Formula & Symmetry & Case & expt. & Theory & Calculated widest gap near the Fermi level [eV] & Calculated gap between filled and empty levels [eV] \\
\hline
mercury(II) selenide & P3_221 & Cd dopant on a Hg site, 1 in 12 & undoped HgSe (F-43m): band gap 0.0 eV (zero-gap material) & HSE06@PBE & 1.515 & 1.515 \\